Computed values

HSE06+D3 run on AgHg2AlSe4 (I-42m) finished: E_form = -0.49 eV/atom
r2SCANh run on Pb24Ti7GeO40 (P1) finished: E_form = -1.87 eV/atom
r²SCAN run on Hf3CdN (Pm-3m) finished: E_form = -0.77 eV/atom
vdW-DF3-opt2 run on Sb2Te2S (R-3m) finished: E_form = -0.19 eV/atom
r2SCAN+rVV10 run on ordered Mg0.2Hg0.8S (I-4m2) finished: E_form = -0.48 eV/atom
r2SCAN+D4 run on Bi2AsSe2 (C2/m) finished: E_form = -0.29 eV/atom
r²SCAN run on Ta6Nb5 (C2/m) finished: E_form = 0.00 eV/atom
r²SCAN run on Sc2SeS2 (Immm) finished: E_form = -2.11 eV/atom